We ran transition-state theory on r2SCAN+rVV10 (no better than guessing on published processes) on the initial uptake of dicarbonyl(methylcyclopentadienyl)(nitrosyl)molybdenum after the inhibitor acetylacetone (enol) (100 Pa; a layer with a one-molecule gap in each cell wherever it stays) on bare TiN(100) versus amorphous SiO2 with 4.1 OH per nm² (precursor at 10 Pa) (remark: this method missed its lab check on sticking probabilities; first steps on ideal surfaces, not a film's selectivity; one patch of a glass that a learned potential made; the slab has a lower form; this approach missed its lab check on selectivity; uptake on TiN(100) is rough) and found that its log10 of the uptake rate on TiN(100) over that on SiO2 (150 °C) is 7.2, its log10 of the uptake rate on TiN(100) over that on SiO2 (250 °C) is 5.5 and its log10 of the uptake rate on TiN(100) over that on SiO2 (350 °C) is 4.3.